- Cu3Al (Pmmn), Al vacancy, with the a axis shorter than b: RPBE (remark: the same calculation in r2SCAN missed its lab check on diffusion in compounds; its lowest form is Cu vacancy plus Cu on Al's site) effective formation energy (stoichiometric crystal at 300 °C) 1.19 eV
- surface V_Ru on Ru2Al3(112) (Os2Al3 prototype, Al/Ru termination), non-reconstructed surface, lowest-γ termination: r2SCAN meta-GGA (remark: not checked against measurements; uses lower magnetic states in which it wasn't relaxed; this ideal face wouldn't be stable in equilibrium) effective formation energy (against the bulk, stoichiometric crystal at 300 °C) -0.13 eV